DFT results

Fe2Ir (C2/m), (100) surface, 12.5 Å film; HSE06; work function: 4.20 eV
In2Al2AsSb3 (P3m1), (11-20) surface, 6.6 Å film; HSE06 (remark: doubtful: it includes the strain energy of another functional's geometry); surface energy: 0.49 J/m2
tetragonal BaScAs (P4/nmm), Sb_As center, site fraction 1/8; r2SCAN; lattice constant a: 4.382 Å; lattice constant c: 10.75 Å; mean distance from the doped site to its 4 nearest neighbours: 2.954 Å; change in volume per atom: 1.495 %
tetragonal Mg₃La₄Ge (P4/mmm); SG4; volume: 28.7 Å³/atom